1. HfRhNiZn (space group I-4m2), Mo substituting for Hf, 1 in 8: r2SCAN meta-GGA density of states within about 0.4 eV of the Fermi level 0.411 states/eV per atom
2. Au1 Pd6 Sb2 (010) (space group C2/m), 6.2 Å thick film: HSE06 hybrid DFT work function 4.73 eV
3. Zr4N4AtI3 (space group Fmm2): DD-r2SCANH calculated band gap 2.35 eV
4. C1 N1 Si2 Ti4 (space group P-3m1), neutral titanium vacancy (next to 3 N), 32-atom host supercell: MVS density of states within about 0.4 eV of the Fermi level 0.377 states/eV per atom
5. Ir1 Rh1 Ti4 (101) (space group P4/mmm), 11.6 Å thick film: r2SCAN meta-GGA surface energy 2.52 J/m2
6. Se6 Sn2 Ta1 (space group R-3): HSE06+D3(BJ) density of states within about 0.4 eV of the Fermi level 0.183 states/eV per atom
7. Ba2 Ca1 F6 (010) (space group Immm), 8.9 Å thick film: PET-MAD-S 1.6 (machine-learned potential) surface energy 1.42 J/m2
8. B1 Ba1 P1 Ru2 (100) (space group I4mm), 6.0 Å thick film: DFT (PBEsol) work function 3.77 eV
9. Hf1 Sc1 Sn1 (100) (space group P4/nmm), 10.5 Å thick film: HSE06 hybrid DFT (remark: doubtful: it includes the strain energy of another functional's geometry) surface energy 1.70 J/m2
10. Cd4Pt4Si3Ge (space group Pm): DFT (PBEsol) formation energy -0.39 eV/atom
11. CaPdGe (space group P21/c), (010) surface, 5.7 Å film: r2SCAN meta-GGA surface energy 1.14 J/m2
12. Bi2 In5 Te1 (space group Fmm2), neutral bismuth antisite on the tellurium site, 32-atom host supercell: MS0 density of states within about 0.4 eV of the Fermi level 0.429 states/eV per atom